Calculated properties

formula  space group  system  functional  remark  result
atomic O adsorbed on 4H-SiC(0001), with one OH on each top Si atom  -  coverage 1.02 per nm²  ωB97M-V//r²SCAN+rVV10  not checked against measurements; an idealized termination; at best metastable, as a reacted form is lower in r2SCAN+rVV10  adsorption energy, negative when adsorption is favourable -0.32 eV; binding energy relative to ½ O2 (negative = more stable than ½ O2) 2.36 eV
P42/nmc tetragonal HfO2, Yb on 18.8% of cation sites, compensating O vacancies on 4.69% of O sites  -  stress-free, one quasi-random Hf26Yb6O61 cell  r²SCAN+rVV10  this method missed its lab check; the polar phase is strongly distorted; a more distorted form of the stress-free polar phase is lower; the tetragonal cell is distorted, and is tetragonal only on average; nearer to cubic than to tetragonal  ΔE relative to the polar Pca2_1 phase -40.7 meV per formula unit
interstitial H in non-crystalline In-Zn oxide of metal ratio In:Zn = 1:1  -  -  HSE06 (relaxed in HSE06)  a learned potential made the glass; not checked against measurements; the RPA puts such levels lower in energy; some of its traps are shallow in r2SCAN, and may ionise in a larger cell  standard deviation among sites of the thermodynamic charge transition level (+1/-1) 0.25 eV; σ of ε(+1/-1) over sites, after any downhill hop at each charge 0.25 eV; standard deviation over sites of the (+1/-1) transition level (only hydride configurations counted for charge -1) 0.21 eV
clean Mo(110)  -  reaction Mo(NtBu)2(NMe2)2 → Mo(NtBu)2(NMe2)* + NMe2* (Mo(NtBu)2(NMe2)2 = bis(tert-butylimido)bis(dimethylamido)molybdenum) at a full inhibitor layer of pyridine (bound by pyridine → C5H4N* + ½ H2; 4.6 per nm²), 1.54 nm² cell, gas at 10 Pa  transition-state theory on rev-vdW-DF2//r²SCAN+rVV10  not checked against measurements; from a constrained structure, not a true saddle; with estimated vibrations  activation energy for reaction out of the adsorbed state from the Arrhenius equation at 250 °C 4.39 eV; log10 of the first-order rate constant for reaction of the adsorbed species, in s⁻¹, at 250 °C -33.8; base-10 logarithm of the reactive sticking coefficient, 250 °C -48.3
O-precovered Ru(0001) (0.25 ML, hcp sites, 2×2)  -  C atom (bonded to 3 H and C; 2.1 Å above the adsorbate-free surface's top heavy atom) of intact adsorbed acetylacetone (enol), coverage 0.99 per nm²  RPBE ΔSCF on r²SCAN+rVV10 geometries  not checked against measurements  core-level C 1s binding-energy shift (relative to C bonded to 3 H and C in gaseous Hacac, 1.50 Å from its heavy neighbour, after adding the adsorbate-free surface's work function) -1.13 eV
Si2N2O  Cmc21  Fe on Si's site, charge 0, spin 2, about C1 symmetry, nucleus: Si with 1 O at 1.62 Å and 3 N at 1.72 to 1.73 Å, 3.14 Å from the atom with the most spin  r²SCAN on HSE06 geometries  -  spin-up minus spin-down electron count in the atom's Voronoi cell 0.010 electrons
NiCl2(10-14) with one added NiCl2 unit  -  reaction Ni(CH3)* + Cl* → NiCl(CH3)(g) at the added Ni atom (originally bonded to 4 Cl), 1.44 nm² cell  HSE06-D3(BJ)//r²SCAN+rVV10  not checked against measurements; another spin state is close in energy  energy cost of releasing the etch product from the surface into the gas phase 0.97 eV
amorphous Si3N4 with 4.3 NH2 and 4.3 NH per nm²  -  reaction [C4H7O2]* + HfCl4 → Cl* + [C4H7O2]HfCl3 at a full inhibitor layer of butanoic acid (bound by nPrCOOH + NH2* → C4H7O2* + NH3; 4.3 per nm²), 1.16 nm² cell  optB88-vdW//r²SCAN+rVV10  not checked against measurements; a higher saddle may lie on the way; an unconfirmed saddle; its edge-sharing tetrahedra may be unusually reactive; one patch of a glass that a learned potential made; the slab has a lower form  apparent barrier (transition state vs. separated reactants) 1.71 eV; ΔE‡ (from the adsorbed state) 2.87 eV